First-principles data

When orthorhombic HgPd2 (Pnma) is calculated with DFT (PBEsol), the resistivity at 300 K is 4.7 μΩ cm.